Simulation summary

HSE06 on r²SCAN geometries run on an extra Ru atom in amorphous La2O3, mean over cells' lowest sites (remark: not checked against measurements; a learned potential made the glass; charge or spin leaves the guest in some cells) finished: (+1/0) level relative to the valence band maximum = 3.48 eV
r²SCAN+rVV10 run on Si(110) covered with hydrogen except at the reacting site, gain peak (mostly the antisymmetric B-H stretch of BH2 bonded to two Ge) in the infrared difference spectrum (after less before, reacting groups only, field normal to the surface, 20 cm-1 line width) of the step B2H6(g) → BH3* + BH3(g) (at two bonded surface atoms (bare Ge and bare Ge)), A_cell = 1.3 nm² (remark: the product may have lower forms) finished: harmonic wavenumber = 2658 cm-1
ωB97M-V/SMD//B3LYP-D4 run on transition structure of aqueous Si-Ge bond scission by water in the Si(GeH3)(OH)2-GeH3 cluster representing SiGe, no further explicit waters, etchant at 1 mol/L, direct path with no adduct; at this point: Si-O forms, Si-Ge breaks and H transfer finished: Wiberg bond index (WBI) for the Si-Ge bond to the departing group = 0.27, IAO partial charge of the central Si = 1.45 e, net atomic charge of the leaving Ge from IAO population analysis = -0.33 e, Si-O WBO (bond being formed) = 0.47
r2SCAN meta-GGA run on a-InGaZnO4 (cooling rate 3 K/ps), In atom (bonded to 5 O; 3.81 Å from the defect) at interstitial H (charge -1; as H on metal; nearest metals Zn at 1.6 Å, Ga at 1.7 Å, Zn at 3.0 Å, Ga at 3.2 Å and In at 3.3 Å) (remark: such values missed their lab check, which had only other elements; a learned potential made the glass; usually not the lowest form at this charge) finished: ¹¹⁵In quadrupolar coupling constant C_Q = -253 MHz, quadrupole asymmetry parameter η = 0.36
HISS run on interstitial-type O defect near the boundary of non-crystalline HfO2 on non-crystalline In2O3, 3.4 Å deep in a-HfO2 from interface 2, 3 Hf + 1 O bonded in charge state 0, 3 Hf bonded in charge state -2, EF = VBM of amorphous In2O3, O2-molecule chemical potential (remark: one site in one model; not checked against measurements) finished: formation energy of the defect with charge q = 0 = 1.06 eV, formation energy of the defect with charge q = -1 = 4.23 eV
HISS run on interstitial In near the interface of amorphous HfO2 on amorphous In3GaZn2O8, 0.7 Å into the amorphous In3GaZn2O8 from interface 1, bonded to 5 O at charge +3, bonded to 1 Hf + 3 O + 1 Zn at charge +1 (remark: one site in one model; one charge is only metastable; the glass itself may hold the carrier; the same calculation in HSE06 missed its lab check) finished: thermodynamic charge-state transition energy (+3/+2) measured from the valence band top of amorphous In3GaZn2O8 = 3.46 eV
r²SCAN+rVV10 run on α-cristobalite SiO2(101) with 4.9 single silanols per nm², band of the O-H stretch of weakly hydrogen-bonded OH bonded to Si (the higher in wavenumber of 2 such; 3 modes per cell) at the reacting site before the step O-H* + SiPh(OMe)3 → O-SiPh(OMe)2* + MeOH, 1.6 nm² cell (remark: not checked against measurements) finished: out-of-plane IR intensity per cell = 13 km/mol
transition-state theory on r²SCAN+rVV10 run on amorphous Al3O3N, reaction Al-N + NH3 → Al-NH2 + H-N of one molecule with one Al-N bond, at one 1.88 Å bond picked for a low transition state and for a low product, with the attacked Al bonded to 4 O and 1 N, and the leaving N to 4 Al at angles of 89°, 109° and 110° to the bond (remark: not checked against measurements; a learned potential made the glass; other bonds change too; the search is unsure in glasses with a metal; includes the molecule's move from another atom, where it may react more easily; the attacked bond doesn't fully break; no tunnelling or back reaction) finished: log₁₀ of the elementary-step rate constant in s⁻¹ once the molecule has reached the bond, at 400 °C = 7.5, log₁₀ of the elementary-step rate constant in s⁻¹ once the molecule has reached the bond, at 900 °C = 9.9